Within HSE06, NaLi2AcSb2 (P-3m1) is found to have a theoretical smallest direct gap of 1.449 eV and a hole mass (harmonic mean over directions) of 0.262 m_e. Within SevenNet-0 (machine-learned potential), Ta2Co9Ni (P4/mmm) is found to have a volume of 11.7 Å³/atom. Co2PdPtFe8 (C2/m) was studied in MACE-MPA-0 (machine-learned potential), where its shear modulus (Hill average) equals 67.73 GPa, its Young's modulus (Hill average) equals 182.2 GPa, its Poisson's ratio (Hill average) equals 0.345, its longitudinal speed of sound in a polycrystal equals 5.481 km/s, its transverse speed of sound in a polycrystal equals 2.668 km/s and its elastic Debye temperature equals 383.5 K. Sb2S2Se (Immm) was studied in r²SCAN, where its volume equals 27.1 Å³/atom. SiBi4Te7 (P-3m1) (+0.75% biaxial strain in the (0001) plane) was studied in r2SCAN+rVV10, where its volume equals 33.5 Å³/atom. Within r²SCAN, CuS2O7 (P-1) (at 3 GPa) (remark: doubtful) is found to have a mean electron mass of 3.28 m_e. MgTiNi4 (F-43m) was studied in EAM (force field), where its volume equals 13.9 Å³/atom. MgNa2SnS4 (I-4) was studied in r²SCAN, where its energy of formation equals -1.18 eV/atom. Within HSE06, Rb4CuAgP2 (C2/m) (ordering with C2/m symmetry, 33% of pairs unlike) is found to have a density of 3.857 g/cm³, a mean distance to the nearest neighbour of 2.919 Å, a lattice constant a of 14.48 Å, a lattice constant b of 10.40 Å, a lattice constant c of 9.922 Å and a β of the conventional cell of 96.27 °. Cd6PbS3Te4 (R3m) was studied in HSE06, where its theoretical band gap equals 0.62 eV. Within LAK, Ni5Si (Cmmm) (ferromagnetic order) (remark: doubtful: it includes the strain energy of another functional's geometry) is found to have an energy of formation of -0.17 eV/atom. TaNbAs2 (Pc) was studied in r²SCAN, where its energy of formation equals -0.72 eV/atom.